DFT results

The reaction HCl(g) → Cl(surface) + 1/2 H2(g) on GaN(10-10) surface carrying 6.1 adsorbed chlorine atoms per nm², with no adsorbates beforehand (0.99 nm^2 surface supercell) was studied in rev-vdW-DF2//r²SCAN+rVV10 (remark: not checked against measurements; a rebuilt layer, which a real surface needn't reach), where its mean reaction energy (from zero up to this coverage) equals -0.62 eV.